Computed values

bare (110) face of molybdenum, reaction Mo(NtBu)2(NMe2)2 → Mo(NtBu)(NMe2)2* + NtBu* (Mo(NtBu)2(NMe2)2 = bis(tert-butylimido)bis(dimethylamido)molybdenum), lateral cell area: 1.54 nm²
functional: RPBE//r²SCAN+rVV10
remark: not checked against measurements
reaction energy from the separated reactants to the adsorbed products: -1.39 eV

the reaction C2H4* → 2 CH2* on Co(0001)
functional: RPBE//rev-vdW-DF2
remark: not checked against measurements
reaction energy relative to isolated adsorbed species, without coadsorbate interactions: 0.69 eV

amorphous SiO2 surface bearing 4.1 OH groups per nm², reaction O-[C2H6ClSi]* + Hf(NMe2)4 → O-Hf(NMe2)3* + [C2H6ClSi]NMe2 (Hf(NMe2)4 = tetrakis(dimethylamido)hafnium) at a full inhibitor layer of dichlorodimethylsilane (bound by SiMe2Cl2 + H* → SiC2H6Cl* + HCl; 2.8 per nm²), lateral cell area: 1.45 nm²
functional: HSE06-D3(BJ)//r²SCAN+rVV10
remark: not checked against measurements; one patch of a glass that a learned potential made; the slab has a lower form
reaction energy from the separated reactants to the adsorbed products: 0.59 eV
ΔE_rxn (separated reactants → separated products): -0.57 eV

the reaction Mo(N(CH3)2)4(NH2)* → Mo(N(CH3)2)3(NH2)* + N(CH3)2* on Mo/N-terminated β-Mo2N(001)
functional: RPBE//rev-vdW-DF2
remark: this method puts whole depositions too far uphill
reaction energy relative to isolated adsorbed species, without coadsorbate interactions: -1.24 eV

reaction Co(acac)3* → Co(acac)2* + acac* on Al/Co-terminated CoAl(110), acac: acetylacetonate
functional: optB88-vdW//rev-vdW-DF2
remark: this method puts whole depositions too far uphill
reaction energy relative to isolated adsorbed species, without coadsorbate interactions: -1.31 eV

Al2SiO5 in the amorphous state, reaction Al-O + HF → Al-F + H-O of one molecule with one Al-O bond, lowest value found among bonds of this type
functional: r²SCAN on r²SCAN+rVV10 geometries
remark: the same calculation in r2SCAN+rVV10 missed its lab check on reaction energies; a learned potential made the glass; the search is unsure in glasses with a metal; the attacked bond doesn't fully break
overall reaction energy from the free gas molecule and guest-free glass to the product (negative if downhill): -1.98 eV

reaction Si3H8* + I* → SiH3SiH2SiH2* + HI* on Sc/Si-terminated ScSi(010) (axes c < a < b)
functional: r²SCAN+rVV10//rev-vdW-DF2
remark: not checked against measurements; the program warned about an electronic state
reaction energy relative to isolated adsorbed species, without coadsorbate interactions: 2.36 eV

organosilicate glass (SiCOH) with two methyl groups to three Si (modelled as Si27C18O45H54), reaction Si-O + H2 → Si-H + H-O of one molecule with one Si-O bond, at one 1.63 Å bond picked for a low product, with the attacked Si bonded to 3 O and 1 C, and the leaving O to 2 Si at an angle of 140° to the bond
functional: PBE0-D3(BJ) on r²SCAN+rVV10 geometries
remark: the same calculation in r2SCAN+rVV10 missed its lab check on reaction energies; the glass is a bond-switching model
overall reaction energy from the free gas molecule and guest-free glass to the product (negative if downhill): 0.76 eV

bare (111) face of copper, reaction [C6H6N]* + Ru(EtCp)2 → EtCp* + [C6H6N]Ru(EtCp) (Ru(EtCp)2 = bis(ethylcyclopentadienyl)ruthenium) at a full inhibitor layer of aniline (bound by aniline → C6H6N* + ½ H2; 5.4 per nm²), less one molecule per cell,, lateral cell area: 1.48 nm²
functional: optB88-vdW//r²SCAN+rVV10
remark: not checked against measurements; a surface atom is drawn up, over an unknown barrier
ΔE_rxn (separated reactants → separated products): 3.90 eV

reaction AlH2(N(CH3)2)* → AlH(N(CH3)2)* + H* on Al-terminated γ-TiAl(110)
functional: RPBE//rev-vdW-DF2
remark: this method puts whole depositions too far uphill
reaction energy relative to isolated adsorbed species, without coadsorbate interactions: -0.36 eV

O2(ads) → 2 O(ads) on Rh(111) with 11.9 preadsorbed O atoms per nm², simulation cell of 1.01 nm² in the surface plane
functional: RPBE//rev-vdW-DF2
remark: not checked against measurements
reaction energy relative to isolated adsorbed species, without coadsorbate interactions: -1.38 eV

*CHNH2 → *CNH2 + *H on the N/Ti-terminated TiN(100) facet
functional: r²SCAN+rVV10//rev-vdW-DF2
remark: not checked against measurements
reaction energy relative to isolated adsorbed species, without coadsorbate interactions: 1.18 eV

Ru(0001) surface, no adsorbates or surface termination groups, reaction Ru(dmbd)(CO)3 → C9H9O3Ru* + H* (dissociative adsorption; dmbd = 2,3-dimethylbutadiene), 1.01 nm² slab cell
functional: RPBE//r²SCAN+rVV10
remark: not checked against measurements; a further reaction gives a lower product; other bonds change too
reaction energy relative to the separated reactants: -0.78 eV

amorphous TiO2 surface bearing 4.1 OH groups per nm², reaction O-H* + MoO2Cl2 → O-MoO2Cl* + HCl at a full inhibitor layer of acetylacetone (enol) (bound by Hacac + OH* → C5H7O2* + H2O; 2.0 per nm²), less one molecule per cell,, lateral cell area: 1.46 nm²
functional: optB88-vdW//r²SCAN+rVV10
remark: not checked against measurements; one patch of a glass that a learned potential made
ΔE_rxn (separated reactants → separated products): -0.41 eV

RhH* + H* → Rh* + H2* on RhAl(110) (mixed Al/Rh termination)
functional: rev-vdW-DF2
remark: this method puts whole depositions too far uphill
reaction energy relative to isolated adsorbed species, without coadsorbate interactions: 0.48 eV

loss of one H atom from adsorbed SiH3 to the surface, forming SiH2* and H*, on Si-terminated NiSi2(111)
functional: RPBE//rev-vdW-DF2
remark: not checked against measurements
reaction energy relative to isolated adsorbed species, without coadsorbate interactions: 0.11 eV

amorphous Si3N4 with 4.3 NH2 and 4.3 NH per nm², reaction N-H* + MoCl5 → N-MoCl4* + HCl at a full inhibitor layer of dichlorodimethylsilane (bound by SiMe2Cl2 + H* → SiC2H6Cl* + HCl; 2.6 per nm²), 1.16 nm² cell
functional: r²SCAN+rVV10
remark: not checked against measurements; its edge-sharing tetrahedra may be unusually reactive; one patch of a glass that a learned potential made; the slab has a lower form
ΔE_rxn (separated reactants → separated products): -0.14 eV

H-transfer step from adsorbed CH3C(CH2)OH to the Ir(211) surface, CH3C(CH2)OH* → CH3C(CH)OH* + H*
functional: r²SCAN+rVV10//rev-vdW-DF2
remark: not checked against measurements
reaction energy relative to isolated adsorbed species, without coadsorbate interactions: -0.39 eV

decomposition CH3CH* → CH2CH* + H* over Si-terminated IrSi(011), indexed with b < a < c
functional: rev-vdW-DF2
remark: not checked against measurements
reaction energy relative to isolated adsorbed species, without coadsorbate interactions: 0.11 eV

amorphous Ta2O5 with 4.7 OH per nm², reaction Ru(tmm)(CO)3 → Ru(tmm)(CO)2* + CO (Ru(tmm)(CO)3 = tricarbonyl(trimethylenemethane)ruthenium), 1.27 nm² cell
functional: HSE06-D3(BJ)//r²SCAN+rVV10
remark: not checked against measurements; one patch of a glass that a learned potential made; the slab has a lower form
reaction energy from the separated reactants to the adsorbed products: 0.01 eV
ΔE_rxn (separated reactants → separated products): 0.31 eV
by-product desorption energy: 0.30 eV

CH3CH2CH2* → CH3CHCH2* + H* on the Si-terminated tetragonal MoSi2(112) surface
functional: r²SCAN+rVV10//rev-vdW-DF2
remark: not checked against measurements
reaction energy relative to isolated adsorbed species, without coadsorbate interactions: 0.20 eV

4H-polytype SiC(0001) otherwise covered by H, reaction SiH3* → SiH2* + H* (decomposition of an adsorbed fragment; the group's H moves to a surface Si atom that is two bonds from its site) at two neighbouring top atoms (Si-SiH3 and bare Si), 0.98 nm² slab cell
functional: HSE06-D3(BJ)//r²SCAN+rVV10
remark: not checked against measurements
Δ_rE: -0.18 eV

the reaction CH3* → CH2* + H* on Si/Ti-terminated C54-TiSi2(131) (axes a < b < c)
functional: optB88-vdW//rev-vdW-DF2
remark: not checked against measurements
reaction energy relative to isolated adsorbed species, without coadsorbate interactions: 0.06 eV

*SiH3CH3 → *SiH2CH3 + *H on the Co/Si-terminated CoSi(100) facet
functional: r²SCAN+rVV10//rev-vdW-DF2
remark: not checked against measurements; the slab's lower magnetic state isn't used
reaction energy relative to isolated adsorbed species, without coadsorbate interactions: -0.32 eV

Cu native-oxide surrogate, Cu2O(100) with 5.6 bridging OH per square nanometer, reaction C4H10O3P* + H2 → BuPO3H2 + H* at a full inhibitor layer of butylphosphonic acid (bound by BuPO3H2 + OH* → PC4H10O3* + H2O; 5.6 per nm²), lateral cell area: 1.43 nm²
functional: HSE06-D3(BJ)//r²SCAN+rVV10
remark: r2SCAN+rVV10 missed its lab check on layers' densities and losses
reaction energy from the separated reactants to the adsorbed products: 0.44 eV
ΔE_rxn (separated reactants → separated products): 1.42 eV
by-product desorption energy: 0.98 eV

amorphous Al2O3 surface bearing 7.2 OH groups per nm², reaction O-H* + hexyne → O-(hexyne·H)* (hexyne = 3-hexyne), lateral cell area: 1.11 nm²
functional: HSE06-D3(BJ)//r²SCAN+rVV10
remark: not checked against measurements; includes a surface proton's move; one patch of a glass that a learned potential made; the slab has a lower form
E(adsorbed products) − E(separated reactants), with the surface annealed: -0.74 eV

H-covered GaN(0001), with one Mg atom in the nearest like top site that isn't bonded to the site, reaction H* + H* → H2(g) (recombinative desorption) at two neighbouring top atoms (Ga-H and Ga-H), H coverage of 3/4 monolayer, surface supercell of 1.05 nm²
functional: RPBE//r²SCAN+rVV10
remark: not checked against measurements; other bonds change too; the surface rearranged as it relaxed
net reaction energy to the desorbed, separated products: 0.08 eV
E_rxn, adsorbed final state, no desorption: 0.13 eV
product desorption energy: -0.04 eV

ring C–H scission of adsorbed ethylcyclopentadiene to adsorbed EtCp and H on the (111) face of Ni, EtCpH: 1-ethylcyclopentadiene
functional: r²SCAN+rVV10//rev-vdW-DF2
remark: not checked against measurements
reaction energy relative to isolated adsorbed species, without coadsorbate interactions: -0.65 eV

AlN(10-10), with one NH2 on each top Al and one H on each top N, reaction N-AlMeCl* + H → N-AlCl(CH2)* + H2 (hydrogen abstraction by a radical; following N-H* + AlMe2Cl → N-AlMeCl* + CH4; the grafted Al is bonded to one N and one NH2 of the surface), 0.93 nm² cell
functional: HSE06-D3(BJ)//r²SCAN+rVV10
remark: not checked against measurements
ΔE_rxn (separated reactants → separated products): -0.09 eV
energy of reaction with all products still adsorbed, relative to the isolated reactants: -0.15 eV
gaseous product desorption energy: 0.06 eV

the reaction Ni(CH2CHCH2)(Cp)* + H* → Ni(Cp)* + CH3CHCH2* on Ni/Si-terminated NiSi(111)
functional: RPBE//rev-vdW-DF2
remark: this method puts whole depositions too far uphill
reaction energy relative to isolated adsorbed species, without coadsorbate interactions: -2.01 eV

WO(C2H4)F3* dissociation into WOF3* and C2H4* on W(110)
functional: rev-vdW-DF2
remark: this method puts whole depositions too far uphill
reaction energy relative to isolated adsorbed species, without coadsorbate interactions: -0.79 eV

Ge(111), with one H on each top Ge atom, etch step (*Ge)GeI3 → *GeI + GeI2(g) (GeI2 leaving), 1.25 nm² cell
functional: HSE06-D3(BJ)//r²SCAN+rVV10 with a ωB97M-V cluster correction
remark: r2SCAN+rVV10 missed its lab check on desorption
rxn energy (to sep. products): 1.04 eV
desorption energy of the gas-phase product: 0.78 eV